Simulation summary

- Ia-3 In2O3(100) covered by Cmc2_1 Si2N2O(110): r²SCAN+rVV10 work of separation per unit area 1.96 J m⁻², d_min (film–substrate) 1.61 Å, interfacial dipole 0.767 eV
- R-3m MgAl2Se4(0001) covered by Im-3m Fe(111): r²SCAN+rVV10 (remark: this method failed a lab check: work of separation) work of separation per unit area 0.667 J m⁻²
- Cmcm ZrGe2(010) covered by Pm-3m NbIr3(110), lattice match 2: r²SCAN+rVV10 work of separation per unit area 5.13 J m⁻², d_min (film–substrate) 2.50 Å, work function of NbIr3 minus that of ZrGe2 0.879 eV
- interface of AgSbO3 with BaxSr1−xTiO3 (x = 0.5) on a (001) Sr0.5Pb0.5TiO3 substrate: a dielectric-dependent hybrid with spin–orbit coupling (remark: this method failed a lab check: barrier for electrons) conduction band offset of Ba0.5Sr0.5TiO3 with respect to AgSbO3 1.98 eV
- Fm-3m MgS(100) covered by Ia-3 Gd2O3(110): r²SCAN+rVV10 work of separation per unit area 1.24 J m⁻², d_min (film–substrate) 2.04 Å, interfacial dipole -2.36 eV
- Ba4Te2I3 in No. 164: DFT (r2SCAN) net magnetization 0.00 μ_B/atom
- Cm AlGa3N4(010) [wurtzite (11-20)] deposited on Pm-3m Sr3BiN(100): r²SCAN+rVV10 with HSE06 band edges valence band offset of AlGa3N4 with respect to Sr3BiN -2.57 eV, conduction band offset of AlGa3N4 with respect to Sr3BiN 0.433 eV
- Al0.9375Ga0.0625As0.375Sb0.625/GaSb on GaSb(001): HSE06 with spin–orbit coupling conduction band offset of GaSb with respect to Al0.9375Ga0.0625As0.375Sb0.625 -0.171 eV, valence band offset of Al0.9375Ga0.0625As0.375Sb0.625 with respect to GaSb -0.545 eV, calculated band gap Eg of Al0.9375Ga0.0625As0.375Sb0.625 1.30 eV, calculated band gap Eg of GaSb 0.589 eV
- Fm-3m Al(111) on Pm-3n V3Ge(110), fit 4: r²SCAN+rVV10 work of separation per unit area 4.32 J m⁻², d_min (film–substrate) 2.54 Å, work function of Al minus that of V3Ge 0.278 eV
- weberite-type Y3TaO7 in No. 20, temperature: 1600: PET-MAD, by heating in classical dynamics first structural phase transition temperature (change in average-structure symmetry, MD with a universal MLIP) 150 K
- P6_3mc BeO(10-10) deposited on Fm-3m SrSe(100): r²SCAN+rVV10 with HSE06 band edges valence band offset of BeO with respect to SrSe -2.67 eV, conduction band offset of BeO with respect to SrSe 3.98 eV
- F-43m GaN(110) deposited on P2_12_12_1 GeF2(011): r²SCAN+rVV10 with HSE06 band edges valence band offset of GaN with respect to GeF2 -0.632 eV, conduction band offset of GaN with respect to GeF2 -2.77 eV